Calculated properties

Formula	Space group	Case	Theory	Density of states within about 0.4 eV of the Fermi level [states/eV per atom]
Hf3Cu	P4/mmm, No. 123	Ti_Hf (13-fold site), 1 in 24	r²SCAN+rVV10	0.875
ZrSbSe	C2/m, No. 12	Mo_Sb, 1 in 10	DFT-HSE06	0.189